{"compound": "amorphous InGaZnO4", "system": "Ga atom (bonded to 4 O; 2.80 Å from the defect) at interstitial H (charge -1; as H on metal; nearest metals In at 2.1 Å, In at 2.1 Å, Zn at 2.7 Å, Ga at 2.7 Å and In at 2.7 Å)", "method": "LAK on r2SCAN geometries", "remark": "such values missed their lab check; a learned potential made the glass; usually not the lowest form at this charge", "quadrupole coupling C_Q of ⁷¹Ga [MHz]": -13.6}